| Formula | System | Theory | Remark | Result |
|---|---|---|---|---|
| pristine NiAl (110) facet | O atom (bonded to C and Ti, and to Al of the surface; one of 3 alike) of intact adsorbed Ti(OMe)4, surface coverage 1.08 nm⁻² | RPBE ΔSCF on r2SCAN+rVV10 geometries | not checked against measurements | core-level O 1s binding-energy shift (relative to O bonded to C and Ti in gaseous Ti(OMe)4, after adding the adsorbate-free surface's work function) -0.38 eV |
| a-InGaZnO4 (cooling rate 270 K/ps) | O atom (neighbours Ga at 1.87 Å (which has 4 O), Ga at 1.89 Å (4 O), Ga at 2.04 Å (4 O); 2.21 Å from the defect) at an O vacancy holding two H (charge 0; as two H on metals; the missing O was bonded to 2 In and 2 Ga; nearest metals Ga at 1.8 Å, In at 2.1 Å, Ga at 2.4 Å, In at 2.5 Å and In at 3.6 Å) | r2SCAN ΔSCF | not checked against measurements; a learned potential made the glass | ΔEB(O 1s) with respect to the pristine-film O average 0.61 eV |
| metal-insulator-metal stack (monoclinic HfO2(001), Ti3AlC(001) electrodes) | O atom (bonded to 3 Hf at 2.04 to 2.24 Å; 4.7 Å into the monoclinic HfO2(001) from the electrode's outer plane) in a stack | LAK ΔSCF on r2SCAN geometries | atoms' shifts narrowly missed their lab check; one small model of the interface; the stack's own moments are left out; the shift's zero is unsure by a few tenths of an eV | O 1s binding energy shift relative to the average in monoclinic HfO2(001) at 3 to 5.5 Å from the metal -0.14 eV |
| amorphous SiO2 with 4.1 OH per nm² | O atom (in C3H9O3Si; bonded to C and Si; one of 2 alike) of the adsorbed product of the step O-H* + SiPh(OMe)3 → O-Si(OMe)3* + C6H6, coverage 0.69 per nm² | HSE06 ΔSCF on r2SCAN+rVV10 geometries | not checked against measurements; one small patch, and a learned potential made the glass; the surface is metastable, as it has a lower form; the product may have lower forms | core-level O 1s binding-energy shift (relative to O bonded to C and Si in gaseous SiPh(OMe)3) 0.37 eV |
| amorphous oxide of In and Ga in the atomic ratio 1:1 | O atom (neighbours In at 2.02 Å (which has 6 O), In at 2.15 Å (7 O), In at 2.16 Å (5 O), In at 2.30 Å (4 O); 3.28 Å from the defect) at an O vacancy holding one H (charge -1; as H on metal; the missing O was bonded to 3 In and 1 Ga; nearest metals In at 2.0 Å, Ga at 2.1 Å, In at 2.2 Å, In at 2.4 Å and Ga at 3.2 Å) | r2SCAN ΔSCF | not checked against measurements; a learned potential made the glass; it may ionize in a larger cell; metals trap two of the electrons, and in HSE06 such forms are almost never as stable as charge +1; without the cell's charged background, about 0.2 eV higher per unit of positive charge | ΔEB(O 1s) with respect to the pristine-film O average -0.74 eV |
| all-amorphous HfO2-on-SiO2 stack | O atom (bonded to 1 Si at 1.63 Å and 2 Hf at 2.13 to 2.20 Å; 4.6 Å from the defect's centre; 1.0 Å into the amorphous HfO2 from the interface) at an O vacancy (charge -1; spin moment 1 μB; 3.1 Å into the amorphous SiO2 from the interface) in a stack | HSE06 ΔSCF | atoms' shifts narrowly missed their lab check; one small model of the interface; the mean of any spin-split line | defect-induced shift in the O 1s binding energy of the same atom -0.35 eV |
| amorphous 2:2:1 indium-gallium-zinc oxide | O atom (neighbours Zn at 1.91 Å (which has 4 O), Ga at 2.00 Å (5 O), Zn at 2.06 Å (5 O), In at 2.18 Å (5 O); 2.69 Å from the defect) at interstitial H (charge -1; as H on metal; nearest metals In at 1.9 Å, In at 1.9 Å, Zn at 3.0 Å, Ga at 3.3 Å and In at 3.4 Å) | HSE06 ΔSCF on r2SCAN geometries | not checked against measurements; a learned potential made the glass; usually not the lowest form at this charge; without the cell's charged background, about 0.2 eV higher per unit of positive charge | ΔEB(O 1s) with respect to the pristine-film O average -0.29 eV |
| Al2O3 on Al0.25Ga0.75N(0001) | O atom (bonded to 3 Al at 1.82 to 1.91 Å; 5.2 Å from the defect's centre; 1.4 Å into the amorphous Al2O3 from the interface at the N face (000-1) of Al0.25Ga0.75N) at an O vacancy (charge +2; 2.9 Å into the amorphous Al2O3 from the interface at the N face (000-1) of Al0.25Ga0.75N) in a stack | HSE06 ΔSCF | atoms' shifts narrowly missed their lab check; one small model of the interface; the glass has partly ordered; includes a wider rearrangement of the stack; atoms move off their sites | defect-induced shift in the O 1s binding energy of the same atom 2.90 eV |
| Si4O5N2/Si(001) interface | O atom (bonded to 2 Si at 1.62 to 1.65 Å with an angle of 166°; 3.3 Å from the defect's centre; 0.6 Å into the amorphous Si4O5N2 from the interface) at a Si dangling bond (backed by three Si, a centre of the Pb family) with added F (charge 0; 0.9 Å into the Si from the interface) in a stack | PBEsol ΔSCF on HSE06 geometries | atoms' shifts narrowly missed their lab check; one small model of the interface | O 1s core-level shift with respect to the mean binding energy in the interior of a-Si4O5N2 without the defect -0.82 eV; O 1s initial-state shift with respect to the average binding energy in the interior of the amorphous Si4O5N2 without the defect -0.03 eV; screening contribution to the O 1s binding-energy shift with respect to the average inside the a-Si4O5N2 without the defect -0.79 eV |
| OH/H-terminated Si(100)-(2×1) (one of each per dimer, all OH on the same side of the dimer row) | O atom (bonded to Mo; one of 2 alike) of intact adsorbed MoO2Cl2, surface coverage 0.85 nm⁻² | PBEsol ΔSCF on r2SCAN+rVV10 geometries | not checked against measurements; at best metastable, as a reacted form is lower; less sure, as electrons probably drifted into a level that the hole pulls down | O 1s XPS chemical shift referenced to the O atom bonded to Mo in the free MoO2Cl2 molecule -3.24 eV |
| amorphous 1:3:6 indium-gallium-zinc oxide | O atom (neighbours Ga at 1.79 Å (which has 4 O), Zn at 1.89 Å (4 O), Zn at 1.97 Å (5 O)), defect-free quenched configuration #2 | r2SCAN ΔSCF | not checked against measurements; a learned potential made the glass | ΔEB(O 1s) with respect to the pristine-film O average -0.10 eV |